{"formula": "Sr₂PdGa₅", "sg": "Cmcm, No. 63", "xc": "r²SCAN", "first-neighbor distance r(Pd–Ga) [Å]": 2.52, "nearest-neighbour Ga–Ga distance [Å]": 2.60, "first-neighbor distance r(Sr–Ga) [Å]": 3.19}
{"formula": "La₂NiAg₂", "sg": "C2/m, No. 12", "xc": "r²SCAN", "first-neighbor distance r(Ni–Ag) [Å]": 2.62, "first-neighbor distance r(La–Ni) [Å]": 2.89}
{"formula": "Ca₈Mn₃N₈", "sg": "C2/m, No. 12", "xc": "r²SCAN", "first-neighbor distance r(Mn–N) [Å]": 1.71, "first-neighbor distance r(Ca–N) [Å]": 2.37}
{"formula": "NiB2O4", "sg": "I-42d", "xc": "r²SCAN+U", "first-neighbor distance r(B–O) [Å]": 1.45, "first-neighbor distance r(Ni–O) [Å]": 1.94}
{"formula": "Ti₄MoMn₅", "sg": "P4/mmm, No. 123", "xc": "r²SCAN", "first-neighbor distance r(Mo–Mn) [Å]": 2.56, "first-neighbor distance r(Ti–Mn) [Å]": 2.57}
{"formula": "Mg₆ZnIn₃", "sg": "P2₁/m, No. 11", "xc": "r²SCAN", "first-neighbor distance r(Mg–Zn) [Å]": 2.88, "first-neighbor distance r(Mg–In) [Å]": 2.99}
{"formula": "Ca₂Pt₃Sn", "sg": "R3̄m, No. 166", "xc": "r²SCAN", "first-neighbor distance r(Pt–Sn) [Å]": 2.70, "first-neighbor distance r(Ca–Pt) [Å]": 3.16}
{"formula": "K₃PrTb₂Te₆", "sg": "C2/m, No. 12", "xc": "r²SCAN+rVV10", "first-neighbor distance r(Tb–Te) [Å]": 3.11, "first-neighbor distance r(Pr–Te) [Å]": 3.19, "first-neighbor distance r(K–Te) [Å]": 3.44}
{"formula": "Ta₅W₄Ir", "sg": "P4/mmm, No. 123", "xc": "r²SCAN", "first-neighbor distance r(Ta–W) [Å]": 2.76, "first-neighbor distance r(Ta–Ir) [Å]": 2.78}
{"formula": "CsPu3O9", "sg": "P-1", "xc": "r²SCAN+U", "first-neighbor distance r(Pu–O) [Å]": 1.86, "first-neighbor distance r(Cs–O) [Å]": 3.30}
{"formula": "NpO₂Cl₂", "sg": "Pnma, No. 62", "xc": "r²SCAN", "first-neighbor distance r(Np–O) [Å]": 1.72, "first-neighbor distance r(Np–Cl) [Å]": 2.69}
{"formula": "C₈H₄N₈Tl₂", "sg": "C2/c, No. 15", "xc": "r²SCAN+rVV10", "first-neighbor distance r(C–H) [Å]": 1.08, "nearest-neighbour N–N distance [Å]": 1.32, "first-neighbor distance r(C–N) [Å]": 1.34, "nearest-neighbour C–C distance [Å]": 1.38, "first-neighbor distance r(Tl–N) [Å]": 2.80}
{"formula": "C₁₀H₁₂CuN₄O₆S₂", "sg": "P1̄, No. 2", "xc": "r²SCAN+rVV10", "first-neighbor distance r(O–H) [Å]": 0.98, "first-neighbor distance r(N–H) [Å]": 1.01, "first-neighbor distance r(C–H) [Å]": 1.08, "first-neighbor distance r(C–O) [Å]": 1.24, "first-neighbor distance r(C–N) [Å]": 1.33, "nearest-neighbour C–C distance [Å]": 1.35}
{"formula": "Nb₅MoMn₄", "sg": "P4/mmm, No. 123", "xc": "r²SCAN", "first-neighbor distance r(Nb–Mn) [Å]": 2.65, "first-neighbor distance r(Nb–Mo) [Å]": 2.73}
{"formula": "D03 Ta3W", "sg": "Fm-3m", "xc": "r²SCAN", "nearest-neighbour Ta–Ta distance [Å]": 2.83, "first-neighbor distance r(Ta–W) [Å]": 2.83}
{"formula": "Mg₃RhBi", "sg": "Pm, No. 6", "xc": "r²SCAN", "first-neighbor distance r(Mg–Rh) [Å]": 2.62, "first-neighbor distance r(Rh–Bi) [Å]": 2.73, "nearest-neighbour Mg–Mg distance [Å]": 2.89}
{"formula": "Rb₂CdZn₂S₄", "sg": "C2/m, No. 12", "xc": "r²SCAN+rVV10", "first-neighbor distance r(Zn–S) [Å]": 2.29, "first-neighbor distance r(Cd–S) [Å]": 2.65, "first-neighbor distance r(Rb–S) [Å]": 3.37}
{"formula": "Y₂Rh₄GaSi₃", "sg": "P4̄m2, No. 115", "xc": "r²SCAN", "first-neighbor distance r(Rh–Si) [Å]": 2.33, "first-neighbor distance r(Rh–Ga) [Å]": 2.45, "first-neighbor distance r(Y–Rh) [Å]": 3.11}
{"formula": "TlPuSbO₆", "sg": "Cm, No. 8", "xc": "r²SCAN", "first-neighbor distance r(Pu–O) [Å]": 1.90, "first-neighbor distance r(Sb–O) [Å]": 1.94, "first-neighbor distance r(Tl–O) [Å]": 2.82}
{"formula": "U₂Mo", "sg": "Fmmm, No. 69", "xc": "r²SCAN", "nearest-neighbour U–U distance [Å]": 2.66, "first-neighbor distance r(U–Mo) [Å]": 2.87}
{"formula": "Ag₂CuP₂O₇", "sg": "C2/c, No. 15", "xc": "r²SCAN", "first-neighbor distance r(P–O) [Å]": 1.50, "first-neighbor distance r(Cu–O) [Å]": 1.92, "first-neighbor distance r(Ag–O) [Å]": 2.30}
{"formula": "Sr₃Mn₂GaO₉", "sg": "P3̄m1, No. 164", "xc": "r²SCAN+U", "first-neighbor distance r(Mn–O) [Å]": 1.86, "first-neighbor distance r(Ga–O) [Å]": 1.96, "first-neighbor distance r(Sr–O) [Å]": 2.71}
{"formula": "Hf₂Nb₂Al₃", "sg": "P6/mmm, No. 191", "xc": "r²SCAN", "nearest-neighbour Nb–Nb distance [Å]": 2.42, "nearest-neighbour Al–Al distance [Å]": 2.63, "first-neighbor distance r(Hf–Al) [Å]": 3.01}
{"formula": "KBiPo₂", "sg": "R3̄m, No. 166", "xc": "r²SCAN+rVV10", "first-neighbor distance r(Bi–Po) [Å]": 3.23, "first-neighbor distance r(K–Po) [Å]": 3.58}
{"formula": "C6H12CoN8O8", "sg": "P-1", "xc": "r²SCAN+rVV10", "first-neighbor distance r(O–H) [Å]": 0.97, "first-neighbor distance r(C–H) [Å]": 1.08, "first-neighbor distance r(C–N) [Å]": 1.16, "first-neighbor distance r(O–N) [Å]": 1.23, "first-neighbor distance r(Co–O) [Å]": 2.03}
{"formula": "Dy₂Mn₃Cu₉P₇", "sg": "P6̄, No. 174", "xc": "r²SCAN", "first-neighbor distance r(Cu–P) [Å]": 2.34, "first-neighbor distance r(Mn–P) [Å]": 2.49, "first-neighbor distance r(Dy–P) [Å]": 2.88}
{"formula": "KTP-type RbTiO(PO₄)", "xc": "r²SCAN", "first-neighbor distance r(P–O) [Å]": 1.53, "first-neighbor distance r(Ti–O) [Å]": 1.76, "first-neighbor distance r(Rb–O) [Å]": 2.77}
{"formula": "Rb2GaNp3O12", "sg": "C2/m", "xc": "r²SCAN+U", "first-neighbor distance r(Np–O) [Å]": 1.91, "first-neighbor distance r(Ga–O) [Å]": 1.96, "first-neighbor distance r(Rb–O) [Å]": 3.16}
{"formula": "LaMnCoC2", "sg": "I-4m2", "xc": "r²SCAN", "first-neighbor distance r(Co–C) [Å]": 1.97, "first-neighbor distance r(Mn–C) [Å]": 1.97, "first-neighbor distance r(La–C) [Å]": 2.96}
{"formula": "Mn₂CoB₂", "sg": "P4/mbm, No. 127", "xc": "r²SCAN", "nearest-neighbour B–B distance [Å]": 1.79, "first-neighbor distance r(Co–B) [Å]": 2.21, "first-neighbor distance r(Mn–B) [Å]": 2.22}
{"formula": "ScHf₂Ru₃", "sg": "P4/mmm, No. 123", "xc": "r²SCAN", "first-neighbor distance r(Hf–Ru) [Å]": 2.75, "first-neighbor distance r(Sc–Ru) [Å]": 2.81}
{"formula": "RhPd₈Au₂", "sg": "C2/m, No. 12", "xc": "r²SCAN", "nearest-neighbour Pd–Pd distance [Å]": 2.76, "first-neighbor distance r(Rh–Au) [Å]": 2.78, "first-neighbor distance r(Rh–Pd) [Å]": 2.78}